{"compound": "HgSnF6", "space_group": "R-3", "method": "DFT-r2SCAN", "remark": "without LO-TO splitting", "highest zone-center phonon [cm⁻¹]": 590}
{"compound": "B2 RhGa", "method": "DFT-r2SCAN", "density [g/cm³]": 10.59, "mean distance to the nearest neighbour [Å]": 2.601, "lattice constant a [Å]": 3.003, "mean distance from the Rh site to its 8 nearest neighbours [Å]": 2.601, "measured": "a = 3.01 Å (CsCl type)"}